Calculated properties

compound  space group  functional  theoretical density [g cm⁻³]  E_hull (compound itself excluded from the hull) [meV atom⁻¹]  cohesion energy [eV per atom]  D(E_F) [per eV per atom]
Co3Ni4ZnGa4  P-3m1  r²SCAN  8.90  45  4.05  0.56